Simulation summary

Task: estimate the r2SCAN+rVV10 result for orthorhombic CrAlS$_{3}$ in Cmc2$_{1}$, No. 36.
Answer: layer exfoliation energy 18.7 meV/Å^2

Task: estimate the r2SCAN+rVV10 result for orthorhombic Zr$_{6}$Te$_{5}$ in Amm2, No. 38.
Answer: layer exfoliation energy 29.2 meV/Å^2 and E$_{exf}$ (no vdW term) 7.3 meV/Å^2

Task: estimate the r2SCAN+rVV10 result for rhombohedral Zr$_{4}$Te$_{9}$ in R$\bar{3}$m, No. 166.
Answer: layer exfoliation energy 24.5 meV/Å^2 and E$_{exf}$ (no vdW term) 8.6 meV/Å^2

Q: What does r2SCAN+U+rVV10 give for rhombohedral TaCo$_{2}$AsO$_{6}$ in R$\bar{3}$, No. 148?
A: The layer exfoliation energy is 18.9 meV/Å^2.

Task: estimate the r2SCAN+rVV10 result for hexagonal Mo$_{3}$ZrTe$_{6}$I$_{2}$ in P6$_{3}$/mmc, No. 194.
Answer: layer exfoliation energy 22.4 meV/Å^2, depth of the highest occupied state below the vacuum level in an isolated layer 5.01 eV, total magnetic moment per area of an isolated single layer 0 μB per nm², calculated monolayer E$_{g}$,dir − E$_{g}$ 0.03 eV and calculated E$_{g}$(monolayer) − E$_{g}$(bulk) 0.61 eV

Task: estimate the r2SCAN+rVV10 result for monoclinic NiZnP$_{2}$S$_{6}$ in P2/m, No. 10.
Answer: layer exfoliation energy 17.5 meV/Å^2

Q: What does r2SCAN+rVV10 give for tetragonal NaSH in P4/nmm, No. 129?
A: The layer exfoliation energy is 12.4 meV/Å^2.

Q: What does r2SCAN+U+rVV10 give for triclinic Mn$_{5}$Pb$_{2}$O$_{12}$ in P$\bar{1}$, No. 2?
A: The layer exfoliation energy is 29.3 meV/Å^2 and the E$_{exf}$ (no vdW term) is 14.2 meV/Å^2.